OH-terminated α-cristobalite SiO2(101) with 4.9 single Si-OH groups per nm², band of the Si-O stretch of OH bonded to Si (mixed with the motion of the slab's own bonds; bend of OH bonded to Si; 5 modes per cell) at the reacting site before the step Hf-O-H* + TiCl4 → Hf-O-TiCl3* + HCl (earlier: HfCl4 binds at O-H and loses Cl as HCl, then H2O replaces the grafted group's Cl with OH, releasing HCl (three times)), 1.6 nm² cell / r²SCAN+rVV10 (remark: not checked against measurements) / surface-normal component of the infrared intensity per cell 320 km/mol
pristine Si(001)(2×1), band of the C-H stretch of CH bonded to three Si (one mode per cell) at the reacting site after the step AsH3(g) → AsH2* + H* (at the two atoms of one dimer (bare Si and bare C)), 2.4 nm² cell / r²SCAN+rVV10 (remark: not checked against measurements; the product may have lower forms) / surface-normal component of the infrared intensity per cell 0.0 km/mol